DFT results

With DFT-r2SCAN, we obtain for Rh2FeHf3 (P4/mmm, No. 123) an absolute local spin moment on Fe including SOC of 1.67 Bohr magnetons, an absolute local spin moment on Rh including SOC of 0.24 Bohr magnetons and a total spin moment (SOC included) of 1.41 μB per formula unit.

With r2SCAN+U, we obtain for Ba2UNbO6 (C2/m) an absolute local spin moment on U including SOC of 1.60 Bohr magnetons, an absolute local spin moment on Nb including SOC of 0.42 Bohr magnetons and a total spin moment (SOC included) of 2.89 μB per formula unit.

Calculations on CuCoZrHf (F-43m, No. 216) with DFT-r2SCAN yield an absolute local spin moment on Hf including SOC of 0.24 Bohr magnetons, an absolute local spin moment on Zr including SOC of 0.27 Bohr magnetons, an absolute local spin moment on Co including SOC of 1.52 Bohr magnetons and a total spin moment (SOC included) of 0.41 μB per formula unit.

With DFT-r2SCAN, we obtain for Cr2Ni3Pt4 (C2/m) an absolute local spin moment on Cr including SOC of 2.79 Bohr magnetons.

With DFT-r2SCAN, we obtain for PaCaBa2O6 (P2_1/c, No. 14) an absolute local spin moment on O including SOC of 0.07 Bohr magnetons and a total spin moment (SOC included) of 0.45 μB per formula unit.

Calculations on Co7Hf2 (Fmmm, No. 69) with DFT-r2SCAN yield an absolute local spin moment on Hf including SOC of 0.27 Bohr magnetons and a total spin moment (SOC included) of 9.87 μB per formula unit.

Calculations on Ir7Ni (Fm-3m, No. 225) with DFT-r2SCAN yield an absolute local spin moment on Ni including SOC of 1.05 Bohr magnetons and a total spin moment (SOC included) of 2.20 μB per formula unit.

Calculations on Ti3UBa4O12 (I4/mmm, No. 139) with r2SCAN+U yield an absolute local spin moment on U including SOC of 0.83 Bohr magnetons.